Calculated properties

[r²SCAN+SOC] Fe2RhCu (I4/mmm): orbital magnetic moment of iron with spins along c = 0.062 μB, orbital magnetic moment of rhodium with spins along c = 0.056 μB, orbital magnetic moment of copper with spins along c = 0.006 μB, mL(Fe) with spins along the a direction = 0.055 μB, mL(Rh) with spins along the a direction = 0.053 μB, mL(Cu) with spins along the a direction = 0.007 μB
[r²SCAN+SOC] Sc2Cr2O7 (C2/m): Cr orbital moment for magnetization along [−0.17 1 −0.45] = -0.029 μB, Cr orbital moment for magnetization along [0.53 0.16 1] = -0.027 μB
[r²SCAN+SOC] Sc6MnSn2 (P-62m): orbital magnetic moment of manganese with spins along c = 0.011 μB, mL(Mn) with spins along the a direction = 0.009 μB
[r²SCAN+SOC] Sc2HfCo9 (R-3m): orbital magnetic moment of scandium with spins along c = -0.019 μB, orbital magnetic moment of hafnium with spins along c = -0.038 μB, mL(Sc) with spins along the a direction = -0.016 μB, mL(Hf) with spins along the a direction = -0.041 μB
[r²SCAN+SOC] RaCrF6 (C2/m): Cr orbital moment for magnetization along [0.54 0 1] = -0.042 μB
[r²SCAN+SOC] Zr3FeZn2 (P4/mmm): mL(Fe) with spins along the a direction = 0.032 μB
[r²SCAN+SOC] V2MnRu5 (I4/mmm): orbital magnetic moment of manganese with spins along c = 0.025 μB, mL(Mn) with spins along the a direction = 0.030 μB
[r²SCAN+SOC] Ac2MnSnS6 (P21/c): Mn orbital moment for magnetization along [1 0 0.19] = 0.007 μB, Mn orbital moment for magnetization along the b axis = 0.005 μB
[r²SCAN+SOC] Ca2FeO3Br (P4/nmm): orbital magnetic moment of iron with spins along c = 0.016 μB, μ_orb of Fe (spins ∥ [110]) = 0.016 μB
[r²SCAN+SOC] CrFe2Pd9 (P4/mmm): orbital magnetic moment of chromium with spins along c = 0.011 μB, orbital magnetic moment of iron with spins along c = 0.068 μB, mL(Cr) with spins along the a direction = 0.021 μB
[r²SCAN+SOC] SrLa12Co6 (Im-3): Sr orbital moment for magnetization along the b axis = 0.003 μB, Co orbital moment for magnetization along the b axis = 0.037 μB, mL(Co) with spins along the a direction = 0.040 μB
[r²SCAN+SOC] Cs3CrF6 (C2/m): Cr orbital moment for magnetization along [1 −0.02 0.28] = -0.025 μB, Cr orbital moment for magnetization along [0.01 1 0] = -0.025 μB
[r²SCAN+SOC] Fe(NO3)3·5H2O (P-1): Fe orbital moment for magnetization along [0.05 0.99 1] = 0.014 μB, Fe orbital moment for magnetization along [1 −0.09 −0.18] = 0.013 μB
[r²SCAN+SOC] Cr2VS4 (C2/m): Cr orbital moment for magnetization along [0.08 0.34 1] = -0.014 μB, V orbital moment for magnetization along [0.08 0.34 1] = -0.019 μB, Cr orbital moment for magnetization along [0.11 1 −0.05] = -0.014 μB, V orbital moment for magnetization along [0.11 1 −0.05] = -0.020 μB
[r²SCAN+SOC] Co2ZnAl (Fm-3m): μ_orb of Co (spins ∥ [1 1 −1]) = 0.028 μB, μ_orb of Al (spins ∥ [1 1 −1]) = -0.003 μB, μ_orb of Co (spins ∥ [1 −1 0]) = 0.033 μB, μ_orb of Al (spins ∥ [1 −1 0]) = 0.001 μB
[r²SCAN+SOC] Mn2Co (Cmcm): mL(Co) with spins along the a direction = 0.050 μB, orbital magnetic moment of cobalt with spins along c = 0.050 μB
[r²SCAN+SOC] MnCuZn2 (P4/mmm): orbital magnetic moment of manganese with spins along c = 0.008 μB, mL(Mn) with spins along the a direction = 0.008 μB
[r²SCAN+SOC] V2CrAl (P4/mmm): orbital magnetic moment of chromium with spins along c = -0.005 μB, mL(Cr) with spins along the a direction = -0.005 μB
[r²SCAN+SOC] Ni2Pt3Cu4 (C2/m): Ni orbital moment for magnetization along the b axis = 0.009 μB, Ni orbital moment for magnetization along [1 0 −0.90] = 0.033 μB
[r²SCAN+SOC] Cs2TlMoCl6 (Fm-3m): μ_orb of Cl (spins ∥ [1 1 −1]) = 0.002 μB, μ_orb of Cl (spins ∥ [1 −1 0]) = 0.002 μB
[r²SCAN+SOC] La2NiRh4Sb3 (P-4m2): orbital magnetic moment of lanthanum with spins along c = -0.005 μB, mL(La) with spins along the a direction = -0.005 μB
[r²SCAN+SOC] manganese monoselenide (P63mc): mL(Mn) with spins along the a direction = 0.012 μB, orbital magnetic moment of manganese with spins along c = 0.012 μB
[r²SCAN+SOC] FeGaGe (Fddd): orbital magnetic moment of iron with spins along c = 0.049 μB, orbital magnetic moment of germanium with spins along c = -0.003 μB, Fe orbital moment for magnetization along the b axis = 0.044 μB, Ge orbital moment for magnetization along the b axis = 0.000 μB
[r²SCAN+SOC] NiRh4Zn2Ge (P4/mmm): orbital magnetic moment of rhodium with spins along c = 0.014 μB, mL(Rh) with spins along the a direction = 0.014 μB